Computed values

r²SCAN + T-matrix and Boltzmann transport gives Sb replacing B in zinc blende BP (F-43m, no. 216) (net charge +1, 1 unpaired e⁻, 1E20 defects/cc, free-carrier scattering omitted) (remark: this method missed its lab check on dopants that give free carriers; leaves out scattering by the defect's spin or reorientation) a κL (300 K, boundary MFP 20 nm) of 26.3 W/(m K), a κL (300 K, boundary MFP 100 nm) of 56.7 W/(m K) and a κL (300 K, boundary MFP 1000 nm) of 87.9 W/(m K).